formula, symmetry, method, largest atom-resolved magnetic moment [μ_B], magnetic polarization J [T], energy by which FM order is favored over the best competing order [meV per magnetic atom]
FeLiSe₂, "R3m, #160", r2SCAN+rVV10, 3.49, 0.00, -252
Cr₂MnO₈, "P-1, #2", r2SCAN+U, 2.52, 0.00, -7
MnLi₂O₂, "Immm, #71", r2SCAN+rVV10, 2.58, 0.00, -66
NiCsF₄, "Pmma, #51", r2SCAN+U, 0.89, 0.00, -16